Computed values

Task: estimate the r²SCAN result for MgCN2 (magnesium cyanamide) in R-3m (-1% biaxial strain in the (0001) plane).
Answer: computed band gap 4.2 eV

Task: estimate the GGA-PBEsol result for the sodium silver scandium chloride NaAg2ScCl6 in R-3 (+2% uniaxial strain along [1-100], other dimensions held).
Answer: computed band gap 2.8 eV

Q: What does HSE12s give for the Mo-Co compound MoCo3 in P63/mmc (on the lattice of MoRh3)?
A: The computed band gap is 0.0 eV.

Q: What does HISS+SOC give for HfSnS2Te2 in P3m1?
A: The computed band gap is 0.0 eV.

Task: estimate the TPSSh result for the magnesium cadmium mercury telluride MgCd3Hg2Te6 in P3m1 (+3.6% uniaxial strain along [1-100]).
Answer: computed band gap 0.7 eV

Task: estimate the r²SCAN+SOC result for GaBAsSb in Pmm2.
Answer: computed band gap 0.0 eV

Q: What does optB88-vdW give for the V-Cr-Ir-Ni compound VCrIr3Ni3 in P-6m2?
A: The computed band gap is 0.0 eV.

Q: What does HISS+SOC give for CaRu2SiP in I4mm?
A: The computed band gap is 0.0 eV.